Computed values

With PBEsol, we obtain for Ruddlesden-Popper Sr5Zr4O13 (stress-free, space group Cmc21) (remark: not checked against measurements) a lowest zone-centre optical mode frequency (44-atom cell, LO–TO splitting neglected) of 58 cm^-1 and a highest long-wavelength optical phonon frequency (44-atom cell, no longitudinal-transverse splitting) of 772 cm^-1.
With PBEsol, we obtain for perovskite BaZrO3 with 2 Ga for Zr and 1 O vacancy in 8 formula units (lowest arrangement found, stress-free, space group Amm2) (remark: not checked against measurements) a lowest zone-centre optical mode frequency (39-atom cell, LO–TO splitting neglected) of 45 cm^-1 and a highest long-wavelength optical phonon frequency (39-atom cell, no longitudinal-transverse splitting) of 808 cm^-1.
Calculations on perovskite-phase CaTiO₃ with La occupying 4 of the Ca sites and Sc occupying 4 of the Ti sites in 8 formula units (one quasi-random cell, stress-free, space group P1) with PBEsol (remark: not checked against measurements) yield a lowest zone-centre optical mode frequency (40-atom cell, LO–TO splitting neglected) of 72 cm^-1 and a highest long-wavelength optical phonon frequency (40-atom cell, no longitudinal-transverse splitting) of 747 cm^-1.